Computed values

1. NiCoO3 (Fddd): r2SCAN+U bulk modulus 140 GPa
2. F2MnO4V2 (P42/mnm, no. 136): r2SCAN+U bulk modulus 172 GPa
3. Ba2OTe (P4/nmm, no. 129): r2SCAN+rVV10 bulk modulus 41 GPa
4. beta-CN2Sr (R-3m, no. 166): r2SCAN bulk modulus 62 GPa
5. Co2PtW (I-4m2, no. 119): r2SCAN bulk modulus 254 GPa
6. Ti3W (P21/m, no. 11): r2SCAN bulk modulus 137 GPa
7. AgHgBr3 (Pmn21): r2SCAN+rVV10 bulk modulus 18 GPa
8. CrSn8Ti3 (C2, no. 5): r2SCAN bulk modulus 71 GPa
9. AsBe2GeLa2 (P63mc, no. 186): r2SCAN bulk modulus 85 GPa
10. BiInO3 (P-1, no. 2): r2SCAN bulk modulus 82 GPa
11. AgCd2FeTe4 (I-42m, no. 121): r2SCAN+rVV10 bulk modulus 46 GPa
12. potassium electro-sodalite (Al3K4O12Si3): r2SCAN bulk modulus 55 GPa
13. Al15Cu4GaLa5 (I4mm, no. 107): r2SCAN bulk modulus 84 GPa
14. Hf3N3O3Tm (I213, no. 199): r2SCAN bulk modulus 212 GPa
15. ZnInSnSb3 (P3m1): r2SCAN bulk modulus 44 GPa
16. AlC4NSi4 (R3m, no. 160): r2SCAN bulk modulus 223 GPa
17. Ba2O2PbSnSr4 (Cmmm, no. 65): r2SCAN+rVV10 bulk modulus 46 GPa
18. Nb8V3N12 (P-31m): r2SCAN bulk modulus 291 GPa
19. MnSi4Ti (F222, no. 22): r2SCAN bulk modulus 134 GPa
20. Mn2O5Ti (Cc, no. 9): r2SCAN+U bulk modulus 182 GPa
21. F2Fe2O5Sr3 (I4/mmm, no. 139): r2SCAN bulk modulus 117 GPa
22. O5W2 (P2/m, no. 10): r2SCAN+U bulk modulus 213 GPa
23. CdCuO2 (Cmme, no. 67): r2SCAN+U bulk modulus 149 GPa
24. HV (Cccm, no. 66): r2SCAN bulk modulus 118 GPa